When one impact of a neutral 15 eV Ar atom on bare Si0.5Ge0.5(100)-p(2×2) with asymmetric dimers (incident along the normal, aimed at a point 0.1 Å from the highest atom, which is Ge, on a line that passes 0.09 Å from Ge at the top and 1.84 Å from Ge 1.7 Å below the top, slab at 0 K) is calculated with r²SCAN molecular dynamics (remark: not checked against measurements; the slab is thin for this impact; one trajectory, not a mean), the kinetic energy of the reflected Ar is 0.90 eV, the share of its energy that the reflected Ar keeps is 6.0 %, the exit angle of the reflected Ar (from the normal) is 21 degrees and the scattering angle of the reflected Ar (from its incident direction) is 159 degrees.
We ran RPBE molecular dynamics on one impact of a neutral 50 eV Ar atom on fluorinated monoclinic HfO2(-111), with 18.3 F per nm², after adding 6.1 HF per nm² (incident along the normal, on a line that passes 1.12 Å from H 2.2 Å below the top and 0.58 Å from O 2.9 Å below the top, slab at 0 K) (remark: not checked against measurements; one trajectory, not a mean) and found that its kinetic energy of the reflected Ar is 2.67 eV and its share of its energy that the reflected Ar keeps is 5.3 %.
When one impact of a neutral 25 eV Ar atom on initially bare TiN(100), after 11.2 exchanges per nm² of N for 2 O (incident along the normal, aimed at a point 0.1 Å from the highest Ti atom, on a line that passes 0.10 Å from Ti at the top and 1.69 Å from O 0.4 Å above the top, slab at 0 K) is calculated with r²SCAN molecular dynamics (remark: not checked against measurements; one trajectory, not a mean), the kinetic energy of the reflected Ar is 2.81 eV, the share of its energy that the reflected Ar keeps is 11.2 %, the exit angle of the reflected Ar (from the normal) is 12 degrees and the scattering angle of the reflected Ar (from its incident direction) is 168 degrees.
We ran r²SCAN molecular dynamics on one impact of a neutral 25 eV Ar atom on α-quartz SiO2(0001) with 9.7 geminal silanols per nm² after 9.7 OH per nm² were exchanged for F (0° incidence (along the normal), aimed 0.1 Å from the top Si atom, passing an F 1.3 Å above the top at 0.91 Å and an Si at the top at 0.10 Å, slab temperature 0 K) (remark: not checked against measurements; the total energy wasn't well conserved; one trajectory, not a mean) and found that its kinetic energy of the reflected Ar is 0.32 eV and its share of its energy that the reflected Ar keeps is 1.3 %.
When one impact of a neutral 50 eV Ar atom on clean Mo(110) surface (at normal incidence, aiming point 0.1 Å from the highest Mo atom, line of incidence 0.10 Å from surface Mo and 1.47 Å from Mo at a depth of 2.1 Å, substrate at 0 K) is calculated with r²SCAN molecular dynamics (remark: one trajectory, not a mean), the kinetic energy of the reflected Ar is 11.59 eV, the share of its energy that the reflected Ar keeps is 23.2 %, the exit angle of the reflected Ar (from the normal) is 15 degrees and the scattering angle of the reflected Ar (from its incident direction) is 165 degrees.
We ran PBEsol molecular dynamics on one impact of a neutral 50 eV Ar atom on bare MgO(100) surface (incidence 0° from the normal, target 0.1 Å from the outermost atom, O, straight path 0.09 Å from O at the top and 0.10 Å from Mg located 2.1 Å below the top, T_slab = 0 K) (remark: not checked against measurements; one trajectory, not a mean) and found that its kinetic energy of the reflected Ar is 5.82 eV and its share of its energy that the reflected Ar keeps is 11.6 %.
When one impact of a neutral 50 eV Ar atom on amorphous Al2O3 bearing F, in a rearranged configuration (0° incidence (along the normal), aimed 0.1 Å from the top Al atom, passing an F 1.3 Å above the top at 0.84 Å and an Al at the top at 0.10 Å, slab temperature 0 K) is calculated with r²SCAN molecular dynamics (remark: not checked against measurements; one trajectory, not a mean; a learned potential made the glass), the kinetic energy of the reflected Ar is 1.72 eV, the share of its energy that the reflected Ar keeps is 3.4 %, the exit angle of the reflected Ar (from the normal) is 42 degrees and the scattering angle of the reflected Ar (from its incident direction) is 138 degrees.